Calculated properties

CsKPdI3Cl in Pm, no. 6 by r2SCAN+rVV10 (remark: doubtful: it includes the strain energy of another functional's geometry) → enthalpy of mixing ΔH_mix from the Pmmm end members CsKPdCl4 and CsKPdI4 0.746 meV/atom
CsKPdI2Cl2 in P2/m by r2SCAN+rVV10 (remark: doubtful: it includes the strain energy of another functional's geometry) → enthalpy of mixing ΔH_mix from the Pmmm end members CsKPdCl4 and CsKPdI4 -6.684 meV/atom